DFT results

* HoOF [R-3m]: DFT (r2SCAN) maximum local spin moment 3.900 μ_B
* Pt$_2$ZnGa$_2$ [P$\bar{3}$m1]: PET-MAD-S 1.6 (machine-learned potential) second-order elastic constant C$_{44}$ 52.79 GPa, ν$_{VRH}$ 0.344
* Sc$_3$InAl$_4$N$_8$ [Pm]: hybrid DFT (HSE06) lattice parameter a 7.739 Å, lattice parameter b 3.297 Å, lattice constant c 7.777 Å
* Fr2NaAsBr6 [Fm-3m], (110) surface, 7.8 Å film: DFT (PBEsol) surface energy γ 0.13 J m-2